Task: estimate the LDA result for InNaO in P4/mmm (remark: doubtful: it includes the strain energy of another functional's geometry).
Answer: ΔH$_{f}$ -1.10 eV per atom

Q: What does AM05 give for CdCaGe in No. 189 (remark: doubtful: it includes the strain energy of another functional's geometry)?
A: The ΔH$_{f}$ is -0.55 eV per atom.

Task: estimate the SevenNet-l3i5 (machine-learned potential) result for Ti4Si3Ge in P2/m (remark: doubtful).
Answer: ΔH$_{f}$ -0.53 eV per atom

Task: estimate the LDA result for CdSn3Zn2O6 in P4mm (remark: doubtful: it includes the strain energy of another functional's geometry).
Answer: ΔH$_{f}$ -1.17 eV per atom

Task: estimate the PBE result for ZrSiC$_{2}$ in No. 186.
Answer: ΔH$_{f}$ -0.01 eV per atom

Q: What does PET-OMat-S (machine-learned potential) give for InGaN2 in P3m1?
A: The ΔH$_{f}$ is -0.17 eV per atom.

Q: What does TPSS give for GaInNSb in No. 160 (remark: doubtful: it includes the strain energy of another functional's geometry)?
A: The ΔH$_{f}$ is 0.15 eV per atom.

Task: estimate the PET-MAD-S 1.6 (machine-learned potential) result for GaInS$_{2}$ in No. 23.
Answer: ΔH$_{f}$ -0.58 eV per atom

Task: estimate the optB86b-vdW result for NiCo$_{2}$Cu$_{3}$ in No. 164 (remark: doubtful: it includes the strain energy of another functional's geometry).
Answer: ΔH$_{f}$ 0.22 eV per atom

Q: What does PET-OMAD-S (machine-learned potential) give for Cd$_{3}$SeTe$_{2}$ in No. 139?
A: The ΔH$_{f}$ is -0.31 eV per atom.

Task: estimate the PET-OMat-S (machine-learned potential) result for PbAg in No. 221.
Answer: ΔH$_{f}$ 0.08 eV per atom

Task: estimate the PBE result for Mn$_{3}$Sm$_{3}$Dy$_{2}$C in No. 193.
Answer: ΔH$_{f}$ 0.20 eV per atom

Task: estimate the PET-OMat-S (machine-learned potential) result for Cu$_{3}$Hf in No. 194.
Answer: ΔH$_{f}$ 0.01 eV per atom

Task: estimate the MACE-MPA-0 (machine-learned potential) result for Fe3Co2Pt in P-3m1.
Answer: ΔH$_{f}$ -0.06 eV per atom

Q: What does SevenNet-l3i5 (machine-learned potential) give for Li$_{2}$HOCl in No. 62?
A: The ΔH$_{f}$ is -1.68 eV per atom.

Task: estimate the PBEsol result for V3Mn3Pb2 in Pm.
Answer: ΔH$_{f}$ 0.22 eV per atom